Simulation summary

amorphous Ga-Zn mixed oxide with a molar Ga-to-Zn ratio of 1:5, O atom (neighbours Zn at 1.89 Å (which has 4 O), Zn at 1.96 Å (4 O), Zn at 1.99 Å (4 O), Zn at 2.00 Å (4 O)), quenched sample no. 1, free of defects, convolved with a 1 eV broadening function, energies calibrated on the observed peak of ZnO; r²SCAN with half a core hole (remark: not checked against measurements; a learned potential made the glass); O K-edge absorption intensity at the top of peak 1 of 2 (as a cross section): 1.34 Mb; X-ray absorption cross-section σ at the 2nd of 2 O K-edge peaks: 0.58 Mb
a bilayer of ZrSSe (S-Zr-Se from the bottom) sliding from AbC AcB to AbC BaC stacking, sites lettered from the bottom, anions in capitals; optB86b-vdW (remark: not checked against measurements; sensitive to the choice of valence shells); work of separation of the AbC BaC stacked bilayer: 21.11 meV/Å^2; energy barrier to interlayer sliding away from AbC BaC stacking: 14.12 meV per unit cell; interlayer sliding barrier per area (AbC BaC start): 1.186 meV/Å^2; energy barrier to interlayer sliding away from AbC AcB stacking: 10.54 meV per unit cell; maximum lateral shear stress between the layers, starting from AbC BaC stacking: 263 MPa
fluorinated ZnO(10-10) surface of wurtzite, 11.9 F per nm², surface Zn atom (bonded to 2 O and 2 F, and to Cl of the adsorbate; 2.6 Å below the adsorbate-free surface's top heavy atom) beside intact adsorbed MoO2Cl2, adsorbed at a surface density of 0.75 × 10¹⁴ per cm²; HSE06 ΔSCF on r²SCAN+rVV10 geometries (remark: its lab check passed, but had no case like this; the surface is metastable, as it has a lower form; partly dissociated, with a bond stretched by over 18%; its calibration, in a metal, may not carry over; at best metastable, as a reacted form is lower; a bond of the surface opens); E$_B$(Zn 2p3/2) (adsorbate-free surface E$_{vac}$ = 0, calibrated to one experimental line): 1028.73 eV
H-terminated InN(0001) apart from the reaction site, reaction AlCl3(g) + NH2* → NH(AlCl2)* + HCl(g) (exchange with a surface group; the two bonds swap partners) at a surface In atom, three-quarters of the surface atoms H-terminated, an adjacent In among them, A = 1.30 nm² per cell; HSE06-D3(BJ)//r²SCAN+rVV10 (remark: not checked against measurements; the surface rearranged as it relaxed); reactant adsorption energy (negative if bound): -2.76 eV
alpha-Al2O3 (R-3c), N on O's site next to Si on Al's site, charge -1, spin 1/2, about C1 symmetry, nucleus: Al with 6 O at 1.84 to 1.97 Å, 3.34 Å from the atom with the most spin; HSE06 (remark: this charge is never the stable one; the isotropic part lacks core polarization); isotropic component of the aluminum-27 hyperfine interaction: 21.9 MHz; ²⁷Al dipolar hyperfine coupling b (A$_∥$ = a$_{iso}$ + 2b): 1.29 MHz
α-cristobalite SiO2(101) with 4.9 single silanols per nm², band of the O-H stretch of OH bonded to Si (one mode per cell) at the reacting site after the step Zr-O-H* + HfCl4 → Zr-O-HfCl3* + HCl (earlier: ZrCl4 binds at O-H and loses Cl as HCl, then H2O replaces the grafted group's Cl with OH, releasing HCl (three times)), 1.6 nm² cell; PBEsol (remark: the product may have lower forms); average length of the stretching bonds: 0.975 Å
the reactant complex of the gas-phase ligand exchange NbI5 + SiH(CH3)3 → NbHI4 + SiI(CH3)3, singlet; ωB97X-D3(BJ); Si–I separation for the bond created by the reaction: 3.83 Å; MBO(Si–I) for the bond formed during the reaction: 0.02
step Si$_2$H$_6$* → SiH$_3$SiH$_2$* + H* on hfac-precovered Rh(211) (1.7 hfac/nm²), 1.78 nm² cell, hfac: hexafluoroacetylacetonate; rev-vdW-DF2 (remark: the layer has a lower arrangement that the search missed; the search may have missed a lower arrangement of the layer; the saddle is mainly another motion than the bond's breaking); transition-state Si–H bond length for the bond being broken: 1.63 Å; abs(ν$_{imag}$) at the TS, rigid slab: 86 cm-1; q$_{Bader}$(ads) at the TS: 0.25 e; change in forward activation energy on including zero-point energy: 0.00 eV
amorphous Ta3N5, reaction Ta-N + H2 → Ta-H + H-N of one molecule with one Ta-N bond, at one 2.2 Å bond picked for a low transition state, with the attacked Ta bonded to 6 N, and the leaving N to 4 Ta at angles of 96°, 98° and 160° to the bond, with the molecule beside it, before it reacts; r²SCAN+rVV10 (remark: a learned potential made the glass); d(Ta–N) between the attacked and leaving atoms: 2.22 Å; Ta–H distance (attacked atom to the molecule's attacking atom): 3.24 Å; d(H_attacking–H_transferred): 0.77 Å; N(leaving)–H(transferred) distance: 2.09 Å
bond scission of adsorbed NiCl$_2$ that gives NiCl* and Cl* on nickel (111); r²SCAN+rVV10//rev-vdW-DF2 (remark: the same calculation in rev-vdW-DF2 missed its lab check); activation energy from the adsorbed reactant: 0.27 eV; E$_{TS}$ − E(gas-phase reactant): -2.96 eV
p(2×2) asymmetric-dimer model of clean Si(100), one impact of a neutral 25 eV Ar atom, incidence angle 75° to the normal, impact parameters 0.90 Å (Si, at the top) and 1.96 Å (Si, 0.7 Å below the top), 0 K, depth zero at the highest host atom, positive inward, negative outward; r²SCAN molecular dynamics (remark: one trajectory, not a mean); E$_{kin}$ of the slab at 1.2 fs: 0.00 eV; E$_{kin}$ of the slab at 7.1 fs: 0.00 eV; E$_{kin}$ of the slab at 13 fs: 0.00 eV; E$_{kin}$ of the slab at 19 fs: 0.02 eV; E$_{kin}$ of the slab at 25 fs: 0.06 eV; E$_{kin}$ of the slab at 31 fs: 0.11 eV
reaction Ti(CH3)2Cp2* + H* → Ti(CH3)2(Cp)* + CpH* on Si-terminated TiSi(210) (axes b < c < a); harmonic transition-state theory on optB88-vdW//rev-vdW-DF2 (remark: the same calculation in rev-vdW-DF2 missed its lab check on barriers; the path may rise further; only an estimate, as no saddle converged); log10 of the forward reaction rate per site in s⁻¹ at unit coverages and 200 °C: -1.0; log10 of the forward reaction rate per site in s⁻¹ at unit coverages and 300 °C: 1.5; log10 of the forward reaction rate per site in s⁻¹ at unit coverages and 400 °C: 3.3; log₁₀(k_−1/s⁻¹), reverse step, per site with θ = 1 for each reacting adsorbate, T = 300 °C: 0.1
hydroxylated monoclinic HfO2(-111), with 2.3 terminal OH and 2.3 bridging OH per nm², Ta atom (in C12H29N3Ta; bonded to 3 N, and to 2 O of the surface) of the adsorbed product of the step O-H* + Ta(NtBu)(NEt2)3 → O-Ta(NtBu)(NEt2)2* + HNEt2, coverage 0.76 per nm²; r²SCAN+rVV10 (remark: the product may have lower forms); shortest Ta–N bond: 1.94 Å; distance from Ta to its farthest bonded N neighbor: 2.09 Å; shortest adsorbate–surface Ta–O distance: 1.86 Å; largest Ta(adsorbate)–O(surface) bond distance: 2.16 Å; z coordinate relative to the highest non-hydrogen atom of the slab without adsorbate: 0.8 Å
amorphous multicomponent oxide with In, Ga and Zn cations in a mole ratio of 5:1:6, O atom (bonded to 2 In and 2 Zn; 2.85 Å from the defect) at an O vacancy holding two H (charge 0; as two H on metals; the missing O was bonded to 1 In and 2 Zn; nearest metals Zn at 1.9 Å, In at 2.1 Å, Zn at 2.1 Å, Zn at 2.8 Å and Zn at 3.0 Å); LAK on r²SCAN geometries (remark: such values missed their lab check; a learned potential made the glass; includes a lasting rearrangement of the glass); ¹⁷O QCC (C_Q): 2.13 MHz
amorphous Ga-Zn oxide (Ga:Zn = 1:1), H atom (neighbours Ga at 1.54 Å (which has 3 O); nearest O at 2.71 and 2.78 Å) at an O vacancy holding one H (charge -1; as H on metal; the missing O was bonded to 2 Ga and 1 Zn; nearest metals Zn at 1.7 Å, Ga at 1.7 Å, Ga at 2.1 Å, Zn at 3.4 Å and Ga at 3.5 Å); LAK on r²SCAN geometries (remark: such values missed their lab check, which had only other elements; a learned potential made the glass; metals trap two of the electrons); ²H QCC (C_Q): 0.084 MHz; asymmetry parameter of the nuclear quadrupole interaction: 0.08
rhombohedral barium metatitanate, Mn$_\text{Ba}$; r²SCAN with HSE06 band edges (remark: this method missed its lab check on levels); zero-phonon line for electron capture in charge state +2: 3.16 eV; relaxation energy E$_{rel}$ (electron capture, initial charge +2): 2.22 eV; ⟨ħω⟩ (e⁻ capture, initial q = +2): 51 meV; classical barrier for electron capture by multiphonon emission at a center of charge +2: 0.10 eV; free-to-bound emission linewidth at room temperature (electron capture in charge state +2): 0.91 eV
IrO2 (P42/mnm), Fe migration by the vacancy mechanism, on Ir's site, paired with a vacancy of Ir, rich limits set by the pure elements or spontaneous vacancies, ignoring other compounds; optB86b-vdW on r²SCAN geometries (remark: the same calculation in r2SCAN missed its lab check; a saddle isn't fully relaxed; a lower path may be missing; diffusion in real samples may be far faster); Ir-rich activation energy for diffusion via equilibrium vacancies: 6.96 eV; O-rich activation energy for diffusion via equilibrium vacancies: 4.12 eV
amorphous In-Zn mixed oxide with a molar In-to-Zn ratio of 1:5, Zn atom (bonded to 4 O; 3.95 Å from the defect) at two interstitial H from a split H2 (charge 0; as one H on metal and a hydroxyl; the metals nearest to either H are Zn at 1.7 Å, Zn at 1.7 Å, Zn at 2.3 Å, Zn at 2.4 Å and Zn at 2.6 Å); r2SCAN (remark: not checked against measurements; a learned potential made the glass; with the core hole its sign may differ); initial-state chemical shift of the Zn 1s binding energy from its mean in the defect-free film: -0.02 eV; Zn 1s binding energy shift in the initial-state approximation, relative to the same atom without the defect: -0.07 eV
BuSH adsorbed on bare monoclinic ZrO2(-111), molecularly adsorbed at 0.75 per nm²; ωB97M-V//r²SCAN+rVV10 (remark: not checked against measurements; at best metastable, as a reacted form is lower in r2SCAN+rVV10); E$_{ads}$ (negative for stable adsorption): -1.26 eV
Hf(HN(CH3)2)(N(CH3)2)2(NH2)Cp adsorbed on Hf/N-terminated HfN(100); rev-vdW-DF2; d$_{min}$(Hf–N), adsorbate Hf to surface N: 2.20 Å; shortest Hf-Hf bond length at the adsorbate/surface interface: 3.19 Å; d$_{min}$(N–Hf), adsorbate N to surface Hf: 2.25 Å; d$_{min}$(C–Hf), adsorbate C to surface Hf: 2.60 Å; longest Hf-N bond length in the adsorbate: 2.66 Å; C-N bond length of the adsorbed species: 1.47 Å
BN (F-43m), Pt on B's site; r²SCAN with HSE06 band edges (remark: spin-orbit coupling matters here, and is left out; less sure for a partly filled d or f shell; the host's gap may be too narrow); transition level ε(+1/0) measured from the VBM: 1.97 eV; transition level ε(+1/0) measured down from the CBM: 3.82 eV; transition level ε(0/-1) measured from the VBM: 3.80 eV; transition level ε(0/-1) measured down from the CBM: 1.99 eV; transition level ε(-1/-2) measured from the VBM: 4.92 eV; transition level ε(-1/-2) measured down from the CBM: 0.87 eV
homogeneous gas-phase silylation step InF$_3$ + Si$_2$Cl$_6$ → In(SiCl$_3$)F$_2$ + SiCl$_3$F; transition-state theory with Eckart tunneling on ωB97M-V//ωB97X-D3(BJ) (remark: not checked against measurements); log₁₀[k$_∞$(100 °C)/(cm³ molec⁻¹ s⁻¹)]: -15.3; log₁₀[k$_∞$(200 °C)/(cm³ molec⁻¹ s⁻¹)]: -15.2; log₁₀[k$_∞$(300 °C)/(cm³ molec⁻¹ s⁻¹)]: -15.1; log₁₀[k$_∞$(400 °C)/(cm³ molec⁻¹ s⁻¹)]: -15.0
amorphous In-Ga-Zn oxide (In:Ga:Zn = 4:2:3), mean spectrum of 8 random O atoms, defect-free, quenched sample 6, 1 eV broadening, energy scale calibrated to ZnO's measured peak; r²SCAN with a full core hole (remark: such values missed their lab check; a learned potential made the glass); rising-edge energy at 0.25 Mb in the O K-edge absorption spectrum: 531.81 eV; center of mass of the O K-edge XAS spectrum between 528 and 548 eV: 538.58 eV; E$_{peak}$ (O K-edge XAS, peak 1 of 2): 534.2 eV; E$_{peak}$ (O K-edge XAS, 2nd of 2 peaks): 537.8 eV
the gas-phase dissociative electron attachment e⁻ + YCl3(thf) → YCl3⁻ + THF, thf: tetrahydrofuran; B2GP-PLYP-D3(BJ)//ωB97X-D3(BJ) (remark: not checked against measurements); thermochemical reaction threshold ΔE(0 K): 0.18 eV